First-principles data

We ran RPBE ΔSCF on r²SCAN+rVV10 geometries on a C atom (in C8H13Pt; bonded to 3 H and C) of the adsorbed product of the step Pt(MeCp)Me3 → Pt(MeCp)Me2* + Me* on bare Rh(111) slab (adsorbed at a surface density of 1.01 × 10¹⁴ per cm²) (remark: its lab check passed, but had no case like this; the product may have lower forms) and found that its C 1s core-level binding energy relative to EF (calibrated against one experimental peak) is 284.45 eV.

We ran r²SCAN ΔSCF on r²SCAN+rVV10 geometries on a C atom (bonded to 2 F and C; one of 2 alike) of intact adsorbed hexafluorobutadiene on fluorinated monoclinic HfO2(-111) with a surface F density of 18.3 × 10¹⁴ cm⁻² (adsorbed at a surface density of 0.76 × 10¹⁴ per cm²) (remark: its lab check passed, but had no case like this; the surface is metastable, as it has a lower form) and found that its EB(C 1s) (adsorbate-free surface E_vac = 0, calibrated to one experimental line) is 295.63 eV.

We ran RPBE ΔSCF on r²SCAN+rVV10 geometries on a C atom (bonded to H and 2 C, and to Ru of the surface; C-C 1.44 to 1.48 Å, C-surface Ru 2.17 Å; one of 2 alike) of intact adsorbed Mo(C6H6)2 on bare Ru(0001) slab (adsorbed at a surface density of 0.99 × 10¹⁴ per cm²) (remark: its lab check passed, but had no case like this; partly dissociated, with a bond stretched by over 18%; at best metastable, as a reacted form is lower) and found that its C 1s core-level binding energy relative to EF (calibrated against one experimental peak) is 283.85 eV.

We ran PBEsol ΔSCF on r²SCAN+rVV10 geometries on a C atom (bonded to H and 2 C, and to Ge of the surface) of intact adsorbed MgCp2 on clean Ge(100)-p(2×2) surface with asymmetric dimers (adsorbed at a surface density of 0.78 × 10¹⁴ per cm²) (remark: its lab check passed, but had no case like this; partly dissociated, with a bond stretched by over 18%) and found that its EB(C 1s) (adsorbate-free surface E_vac = 0, calibrated to one experimental line) is 289.30 eV.